With HSE06 (partly with r2SCAN force constants) + T-matrix and Boltzmann transport, we obtain for a Sc_C center in 3C-silicon carbide (relaxed off-site Sc, interstitial–vacancy-like configuration, defect charge +1, excluding scattering by free electrons and holes) (remark: the same calculation in r2SCAN missed its lab check on dopants that give free carriers; the defect's scattering is probably a little low; may not be converged in the phonon mesh; rough, as it's largely extrapolated to long waves; from a small supercell, whose images affect the defect strongly) a kL (300 K, defect conc. 1e21 cm⁻³) of 79.2 W m⁻¹ K⁻¹.